DFT results

GFN1-xTB (tight binding) predicts that B3N2P (P-6m2, no. 187) (remark: doubtful: it relaxed to a cell whose proportions differ from the given one's by over 8%) has a cell volume per atom of 11.1 Å^3/atom.